DFT results

1. Cu5In (P-62m), Cd substituting for In, 1 in 6: r²SCAN a-axis lattice constant 4.593 Å, c-axis lattice parameter 4.268 Å, average of the 12 shortest interatomic distances from the doping site 2.673 Å, relative change in volume per atom -0.155 %
2. SrMgPdAg (R3m): r²SCAN a-axis lattice constant 4.627 Å, c-axis lattice parameter 15.93 Å, volumetric mass density 5.502 g/cc, average nearest-neighbor distance 2.826 Å, shortest interatomic distance 2.695 Å
3. Y₂Ni₂O₇ (Fd3̄m): r²SCAN a-axis lattice constant 9.807 Å
4. V₂WRh (P4/mmm), Ru_{Rh}, sublattice concentration 1/8: r²SCAN a-axis lattice constant 3.039 Å, c-axis lattice parameter 6.061 Å, average of the 8 shortest interatomic distances from the doping site 2.634 Å, relative change in volume per atom -0.129 %
5. Sc4C2F3, B substituting for C in a sheet, 1 in 8: r²SCAN a-axis lattice constant 3.303 Å, thickness between the outermost atoms 10.31 Å, average of the 6 shortest interatomic distances from the doping site 2.299 Å, per-atom area change ΔA/A0 1.171 %
6. Zr₂TiGeO₈ (Cmm2), N_{O} (site 1 of 4), sublattice concentration 1/16: r²SCAN a-axis lattice constant 6.611 Å, b-axis lattice constant 6.648 Å, c-axis lattice parameter 6.236 Å, average of the 3 shortest interatomic distances from the doping site 2.071 Å, relative change in volume per atom 0.549 %
7. Ga₂SSeTe (Cc), As_{Se}, sublattice concentration 1/6: r²SCAN a-axis lattice constant 11.81 Å, b-axis lattice constant 6.885 Å, c-axis lattice parameter 7.701 Å, average of the 3 shortest interatomic distances from the doping site 2.438 Å, relative change in volume per atom -0.663 %
8. HfRh₆Sb (P4/mmm): r²SCAN a-axis lattice constant 5.538 Å, c-axis lattice parameter 3.929 Å
9. Sc3Ru2Ga (P4/mmm): r²SCAN a-axis lattice constant 3.264 Å, c-axis lattice parameter 9.692 Å, volumetric mass density 6.539 g/cc, average nearest-neighbor distance 2.775 Å, shortest interatomic distance 2.731 Å
10. Cu₂HgSnTe₄ (I4̄2m), Li_{Cu}, doped with 10% lithium: r²SCAN a-axis lattice constant 6.277 Å, c-axis lattice parameter 12.41 Å, average of the 4 shortest interatomic distances from the doping site 2.728 Å, relative change in volume per atom 0.935 %
11. SnTe2 (P63mc), I substituting for Te (site 1 of 2), 1 in 16: r2SCAN+rVV10 a-axis lattice constant 4.143 Å, c-axis lattice parameter 13.16 Å, average of the 3 shortest interatomic distances from the doping site 3.158 Å, relative change in volume per atom 2.548 %
12. Cd₄HgSSe₄ (Imm2): r²SCAN a-axis lattice constant 4.313 Å, b-axis lattice constant 4.315 Å, c-axis lattice parameter 30.37 Å